{"formula": "AlGe(10-12) surface", "sg": "P63/mmc", "xc": "r2SCAN", "work function [eV]": 4.55}
{"formula": "Te2O5", "sg": "P21", "case": "wavelength: 1064", "xc": "at 1064 nm, r2SCAN carried to HSE06's gap by Miller's rule", "largest effective nonlinear optical coefficient d_eff under phase matching at 1064 nm [pm/V]": 15.76, "phase-matched second-harmonic figure of merit d_eff²/n³ at a fundamental wavelength of 1064 nm [pm²/V²]": 27.13, "powder d_eff (λ = 1064 nm) [pm/V]": 13.36, "d_max at 1064 nm for E(2ω) ∥ E(ω) [pm/V]": 23.51}
{"formula": "RaIn2P2", "sg": "P63/mmc", "xc": "r2SCAN+rVV10", "mean atomic volume [Å3/atom]": 28.7}
{"formula": "Sr2RhGa", "sg": "R3m", "xc": "linear response in r2SCAN", "λ": 0.30}
{"formula": "Fe5Sn", "sg": "P-3m1", "xc": "PBEsol", "ΔHf [eV atom⁻¹]": 0.07}
{"formula": "MgZn4Te5", "sg": "I-4", "xc": "an independent-particle absorption spectrum (r2SCAN+rVV10, shifted to G0W0's gap)", "calculated offset of the absorption edge above Eg [eV]": 0.03, "optical anisotropy Δn (589 nm)": 0.000, "refractive index at a wavelength of 589 nm": 2.75}
{"formula": "Sr3Ga2O6", "sg": "R-3", "xc": "HSE06", "mean atomic volume [Å3/atom]": 16.2}
{"formula": "Ga3AlN4", "sg": "Pm", "xc": "HSE06", "assured HSE06 hole DOS effective mass [m_e]": 1.77}